Crystal, Space group, Functional, Remark, Formation energy from the elements [eV per atom]
monoclinic ordered Ge0.5Si0.5O2, "C2, no. 5", DFT-PBE, doubtful: it includes the strain energy of another functional's geometry, -2.1
orthorhombic ordered W0.5Mo0.5Ge0.5Si1.5, "Amm2, no. 38", DFT-PBEsol, doubtful: it includes the strain energy of another functional's geometry, -0.4